Simulation summary

| Crystal | Symmetry | Functional | Remark | Energy of mixing ΔE_mix (reference states: Au4Al3 and Ag4Al3, both in space group I4/mmm) [meV per atom] |
|---|---|---|---|---|
| Ag7AuAl6 | #38 | EAM (force field) | doubtful: the cell and its end members may not have kept one structure | -1.294 |